Computed values

r2SCAN gives an O atom (of a hydroxyl; neighbours Zn at 2.02 Å (which has 4 O), In at 2.15 Å (6 O), In at 2.46 Å (6 O); H at 0.969 Å; 0.97 Å from the defect) at interstitial H (charge +1; as a hydroxyl; nearest metals Zn at 2.4 Å, In at 2.6 Å, In at 2.7 Å, In at 2.8 Å and In at 2.8 Å) in amorphous InGaZnO4 (cooled at 3 K/ps) (remark: not checked against measurements; a learned potential made the glass; without the cell's charged background, about 0.2 eV higher per unit of positive charge; with the core hole its sign may differ) an initial-state O 1s binding-energy shift (relative to its element's mean in the defect-free film) of 1.08 eV and an initial-state O 1s binding-energy shift (relative to the same atom without the defect) of 1.24 eV.